Calculations on the (100) surface of Y4BiTe3 (space group I4/mmm) (15.3 Å film) with SOGGA yield a theoretical energy gap of 0.00 eV.